LAK predicts that vacant O site in a stack of non-crystalline HfO₂ between TiN(001) contacts with 5.2×10¹⁴ more O atoms per cm² (2.1 Å from the outermost atomic plane of the electrode at interface 2, coordinated by 2 Hf and 1 Ti, 8.6×10¹³ cm⁻²) (remark: one site in one model; includes another atom's leaving its site; includes a wider rearrangement of the stack; not checked against measurements) has a formation energy at the electrode's Fermi level (against O2 molecules) of 4.89 eV, a scavenging energy to move this site's O into the electrode (negative if favourable) (on an inner site of the electrode's N, which is pushed towards the interface or into it) of 5.51 eV and an energy to move this site's O to the nearer interface (negative if favourable) of 3.27 eV.
r²SCAN predicts that an O vacancy in a stack of amorphous ZrO2 between TiN(001) electrodes with 5.2 more O per nm² (4.1 Å from the electrode's outer plane at interface 1, in the amorphous ZrO2, at a site bonded to 3 Zr, 8.6×10¹³ per cm²) (remark: one site in one model; only metastable here; includes a wider rearrangement of the stack; not checked against measurements) has a formation energy at the electrode's Fermi level (against O2 molecules) of 4.74 eV, a scavenging energy to move this site's O into the electrode (negative if favourable) (on an inner site of the electrode's N, which is pushed towards the interface or into it) of 4.55 eV, a scavenging energy to move this site's O into the electrode (negative if favourable) (in a vacancy of N that the electrode already has) of 0.00 eV and an energy to move this site's O to the nearer interface (negative if favourable) of 3.60 eV.
HSE06 gives C on O's site in a stack of amorphous SiO2 between Ru(0001) electrodes with 1.1 more O per nm² (1.1 Å from the electrode's outer plane at interface 1, at a site bonded to 1 Ru + 1 Si, 10.5×10¹³ per cm²) (remark: one site in one model; the defect moves or rebonds away from this site; run without spin; not checked against measurements) a formation energy at the electrode's Fermi level (against graphite and O2 molecules) of 3.18 eV.
LAK predicts that Ti-site La in the TiN(111)/o-phase Hf₀.₅Zr₀.₅O₂/TiN(111) capacitor enriched in O by 5.6 atoms/nm² (electrode termination layer at interface 1, bonded to 3 N and 3 O atoms, sheet density 6.3×10¹³/cm²) (remark: one site in one model; not checked against measurements) has a formation energy at the electrode's Fermi level (against double hcp La and hcp Ti) of 2.89 eV.